{"compound": "NbZn6Zr", "space_group": "P4/mmm, #123", "system": "neutral zirconium vacancy, 32 atoms per supercell", "method": "PBEsol", "electronic density of states near the Fermi level (within about 0.4 eV) [states/eV per atom]": 0.583}